hybrid DFT (HSE06) predicts that a Tc-on-In substitution (Tc_In) in bixbyite indium sesquioxide (No. 206) (charge +2, spin 1, on the In site with 6 O at a mean 2.19 Å, about C2 symmetry, nucleus: In with 6 O at 2.15 to 2.34 Å, 3.4 Å from the atom with the most spin, mean of 2 alike) has a ¹¹⁵In nuclear quadrupole coupling constant of 199 MHz, an asymmetry of the EFG tensor of 0.36, a net spin within the atom's Voronoi cell of 0.007 electrons, a PAW-sphere s spin population of the atom of 0.004 electrons, a Np↑ − Np↓ in the atom's PAW sphere of 0.003 electrons and an atomic d spin population ρd (PAW sphere) of 0.001 electrons.